crystal	space group	system	method	result
YScGaN3	P3m1	+1% uniaxial strain along [1-100]	LDA	E_strain 0.651 meV atom⁻¹; σ_uniaxial (tensile > 0) 2.004 GPa
orthorhombic Cr1 Ti2	Cmcm, orthorhombic	(001)-plane biaxial strain: -1%	SevenNet-l3i5 (machine-learned potential)	E_strain 1.647 meV atom⁻¹; average of the two in-plane principal stresses (tension taken as positive) -1.858 GPa